(0001) Bi2 O9 Si3 surface [P6$_3$/m, hexagonal] by r2SCAN meta-GGA → r2SCAN molecular adsorption energy of H$_2$ -0.05 eV
BaIrO3 [C2/c], (010) surface by r2SCAN meta-GGA → r2SCAN molecular adsorption energy of H$_2$ -0.07 eV
(130) B1 N2 Ti4 surface [Cmcm, orthorhombic] by r2SCAN meta-GGA → r2SCAN molecular adsorption energy of H$_2$ -0.31 eV
(10-14) Ga1 Ge1 Sr1 surface [P6$_3$/mmc, hexagonal] by r2SCAN meta-GGA → r2SCAN molecular adsorption energy of H$_2$ -0.10 eV